## alpha-cristobalite SiO<sub>2</sub> (101) surface carrying 4.9 × 10¹⁴ single silanols/cm², band of the antisymmetric deformation of CH3 bonded to Si (6 modes per cell) at the reacting site before the step O-SiMe3* + BCl3 → O-BCl2* + SiMe3Cl (earlier: SiMe3(NMe2) binds at O-H and loses NMe2 as HNMe2), A<sub>cell</sub> = 1.6 nm²
rev-vdW-DF2 results
remark: not checked against measurements
IR intensity per cell with the field normal to the surface: 9.5 km/mol